Calculated properties

With PBEsol+DMFT, we obtain for Ti3GaN (R-3m) a maximum dynamically screened moment of a d shell in the paramagnetic state of 0.227 Bohr magnetons, a maximum instantaneous local moment of a d shell of 1.603 Bohr magnetons and a quasiparticle mass renormalisation of 1.284. With PBEsol+DMFT, we obtain for a neutral Rh monovacancy in Zr3Fe2Rh (P4/mmm) (cell size N_atoms = 24) a maximum dynamically screened moment of a d shell in the paramagnetic state of 0.637 Bohr magnetons and a maximum instantaneous local moment of a d shell of 1.817 Bohr magnetons. Calculations on PtPd5As (P4/mmm) with PBEsol+DMFT yield a maximum dynamically screened moment of a d shell in the paramagnetic state of 0.046 Bohr magnetons and a maximum instantaneous local moment of a d shell of 0.740 Bohr magnetons. With PBEsol+DMFT, we obtain for Li at the Al position in D03 Fe3Al (sublattice concentration 1/8) a maximum dynamically screened moment of a d shell in the paramagnetic state of 2.199 Bohr magnetons and a maximum instantaneous local moment of a d shell of 2.532 Bohr magnetons. With PBEsol+DMFT, we obtain for Zn at the Mn position in SrMn2F6 (C2/m) (sublattice concentration 1/8) (remark: not the ground state) a maximum dynamically screened moment of a d shell in the paramagnetic state of 4.919 Bohr magnetons and a maximum instantaneous local moment of a d shell of 4.927 Bohr magnetons. With PBEsol+DMFT, we obtain for Sb at the Al position in MnAl (P4/mmm) (sublattice concentration 1/16) a maximum dynamically screened moment of a d shell in the paramagnetic state of 2.272 Bohr magnetons and a maximum instantaneous local moment of a d shell of 2.768 Bohr magnetons. Calculations on Ag at the Ru position in VRuCoNi (Pmmm) (25% Ag substitution) with PBEsol+DMFT yield a maximum dynamically screened moment of a d shell in the paramagnetic state of 0.399 Bohr magnetons and a maximum instantaneous local moment of a d shell of 1.886 Bohr magnetons. With PBEsol+DMFT, we obtain for a Nb2Fe(100) slab (I4/mmm) (6.2 Å slab) a maximum dynamically screened moment of a d shell in the paramagnetic state of 1.842 Bohr magnetons, a maximum instantaneous local moment of a d shell of 2.390 Bohr magnetons and a quasiparticle mass renormalisation of 2.454. With PBEsol+DMFT, we obtain for a Ru2Co2NiAl5(010) slab (Amm2) (4.1 Å slab) a maximum dynamically screened moment of a d shell in the paramagnetic state of 1.019 Bohr magnetons, a maximum instantaneous local moment of a d shell of 1.595 Bohr magnetons and a quasiparticle mass renormalisation of 2.112. Calculations on a neutral Mn monovacancy in MnBr2 (P6_3mc) (cell size N_atoms = 24) with PBEsol+DMFT yield a maximum dynamically screened moment of a d shell in the paramagnetic state of 4.868 Bohr magnetons and a maximum instantaneous local moment of a d shell of 4.881 Bohr magnetons. Calculations on a Mg2RhAu(110) slab (Fm-3m) (4.5 Å slab) with PBEsol+DMFT yield a maximum dynamically screened moment of a d shell in the paramagnetic state of 0.035 Bohr magnetons, a maximum instantaneous local moment of a d shell of 0.929 Bohr magnetons and a quasiparticle mass renormalisation of 1.064. With PBEsol+DMFT, we obtain for a CsVSe2(001) slab (C2/c) (10.6 Å slab) a maximum dynamically screened moment of a d shell in the paramagnetic state of 2.344 Bohr magnetons and a maximum instantaneous local moment of a d shell of 2.690 Bohr magnetons. Calculations on Co6NiCu3 (P3m1) with PBEsol+DMFT yield a maximum dynamically screened moment of a d shell in the paramagnetic state of 0.907 Bohr magnetons and a maximum instantaneous local moment of a d shell of 1.618 Bohr magnetons. With PBEsol+DMFT, we obtain for Ba3Nb2TiO9 (P-3m1) a maximum dynamically screened moment of a d shell in the paramagnetic state of 0.186 Bohr magnetons and a maximum instantaneous local moment of a d shell of 1.459 Bohr magnetons. With PBEsol+DMFT, we obtain for Br substituting for N in Co3N (P6322) (1 in 6) a maximum dynamically screened moment of a d shell in the paramagnetic state of 0.600 Bohr magnetons and a maximum instantaneous local moment of a d shell of 1.569 Bohr magnetons. With PBEsol+DMFT, we obtain for Re at the Al position in A15 V3Al (25% Re substitution) a maximum dynamically screened moment of a d shell in the paramagnetic state of 0.298 Bohr magnetons and a maximum instantaneous local moment of a d shell of 1.902 Bohr magnetons.